DFT results

Ti5Si3 (P63/mcm), interstitial B, under 1 bar each of B2H6 and H2, if no compound forms | DFT (r2SCAN) (remark: not checked against measurements; beyond the dilute limit, so only a formal value) | log10 of the boron solubility (atoms per host atom) at 100 °C 19.8 | log10 of the boron solubility (atoms per host atom) at 400 °C 12.9 | log10 of the boron solubility (atoms per host atom) at 800 °C 9.8
cubic tungsten (W) (Pm-3n), B at a vacancy trap site, minimum-energy W site, vacancies in thermal equilibrium, B2H6 and H2 each at 1 bar, with no compound allowed to form | DFT (r2SCAN) (remark: not checked against measurements) | log10 of the boron solubility (atoms per host atom) at 100 °C -26.4 | log10 of the boron solubility (atoms per host atom) at 400 °C -11.9 | log10 of the boron solubility (atoms per host atom) at 800 °C -5.0
Mo2C (Pbcn), interstitial B, under 1 bar each of B2H6 and H2, if no compound forms | PBEsol on rescaled r2SCAN geometries (remark: not checked against measurements; beyond the dilute limit, so only a formal value) | log10 of the boron solubility (atoms per host atom) at 400 °C 0.5 | log10 of the boron solubility (atoms per host atom) at 800 °C 2.1
hexagonal tantalum disilicide (TaSi2) (P6222), boron at an interstitial site, in equilibrium with B2H6 and H2 at 1 bar each, compound phases excluded | DFT (r2SCAN) (remark: not checked against measurements) | log10 of the boron solubility (atoms per host atom) at 100 °C -15.9 | log10 of the boron solubility (atoms per host atom) at 400 °C -6.8 | log10 of the boron solubility (atoms per host atom) at 800 °C -2.4